First-principles data

Hf3Fe2Ni (space group P4/mmm), neutral Ni-on-Fe antisite, 24-atom cell
functional: r2SCAN
density of states within about 0.4 eV of the Fermi energy: 0.720 states/eV per atom

Nb10Si7 (space group No. 162), As_Si (6-fold site), 1 in 14
functional: LDA
density of states within about 0.4 eV of the Fermi energy: 0.518 states/eV per atom

TaW3S7Se (space group No. 6)
functional: r2SCAN+SOC
density of states within about 0.4 eV of the Fermi energy: 0.238 states/eV per atom

Ba2Pd3In (space group R-3m), neutral In vacancy, 24-atom cell
functional: r2SCAN
density of states within about 0.4 eV of the Fermi energy: 0.470 states/eV per atom

L12 TiIr3 (space group Pm-3m)
functional: MS-B86bl
density of states within about 0.4 eV of the Fermi energy: 0.696 states/eV per atom

SrRhCoSi2 (space group No. 119), V_Co^{×}, 25-atom cell
functional: HSE06
density of states within about 0.4 eV of the Fermi energy: 0.267 states/eV per atom

Ti2PdN (space group No. 194), Pd_i^{×}, 32-atom cell
functional: PBEsol
density of states within about 0.4 eV of the Fermi energy: 0.722 states/eV per atom

rock-salt zirconium nitride
functional: PBEsol
density of states within about 0.4 eV of the Fermi energy: 0.324 states/eV per atom

SnSi6C4Ge3 (space group No. 1), In_Si (site 1 of 6), 1 in 18
functional: LDA
density of states within about 0.4 eV of the Fermi energy: 0.108 states/eV per atom

Zr4AuGaN2 (space group No. 187), V_Ga^{×}, 32-atom cell
functional: HSE12
density of states within about 0.4 eV of the Fermi energy: 0.363 states/eV per atom

NiAs-type titanium monoselenide, vanadium on the titanium site, 1 in 18
functional: PBEsol
density of states within about 0.4 eV of the Fermi energy: 0.632 states/eV per atom

HfTiMoCo (space group F-43m), neutral Mo-on-Hf antisite, 32-atom cell
functional: PBEsol
remark: doubtful
density of states within about 0.4 eV of the Fermi energy: 0.816 states/eV per atom

TaIrGe (space group No. 62)
functional: r2SCAN
density of states within about 0.4 eV of the Fermi energy: 0.308 states/eV per atom

Sn3PtS5Te3 (space group Cm), In substituting for Sn (site 1 of 3), 1 in 6
functional: optB88-vdW
density of states within about 0.4 eV of the Fermi energy: 0.252 states/eV per atom

NiCu2Al2 (space group No. 160), V_Al^{×} (next to 6 Al and 6 Cu), 35-atom cell
functional: r2SCAN
density of states within about 0.4 eV of the Fermi energy: 0.447 states/eV per atom

La2PtAl (space group R3m)
functional: vdW-DF3-opt2
density of states within about 0.4 eV of the Fermi energy: 0.787 states/eV per atom

TaNbMoAl9 (space group Fmm2)
functional: HSE06
density of states within about 0.4 eV of the Fermi energy: 0.251 states/eV per atom

B11 TiAu, Sn_Ti, 1 in 16
functional: r2SCAN+SOC
density of states within about 0.4 eV of the Fermi energy: 0.548 states/eV per atom

fcc Ir (space group Fm-3m), Co substituting for Ir, 6.25% Co
functional: optB88-vdW
remark: doubtful: the k-mesh, or the interpolation on it, may be too coarse
density of states within about 0.4 eV of the Fermi energy: 0.992 states/eV per atom

Ca2Ir4InGe3 (space group No. 21), Pt_Ir (site 1 of 3), 1 in 12
functional: TASK
density of states within about 0.4 eV of the Fermi energy: 0.378 states/eV per atom

Hf2TaS5Te (space group P3m1)
functional: SCAN+rVV10
density of states within about 0.4 eV of the Fermi energy: 0.323 states/eV per atom

TaIr7 (space group Fm-3m), neutral Ir vacancy (next to 10 Ir and 2 Ta), 32-atom cell
functional: r2SCAN
density of states within about 0.4 eV of the Fermi energy: 0.754 states/eV per atom

MgCu2O3 (space group No. 59)
functional: HSE06
density of states within about 0.4 eV of the Fermi energy: 0.232 states/eV per atom

Ag12InSn3 (space group No. 123), V_Ag^{×} (site 4 of 5), 32-atom cell
functional: r2SCAN+SOC
density of states within about 0.4 eV of the Fermi energy: 0.323 states/eV per atom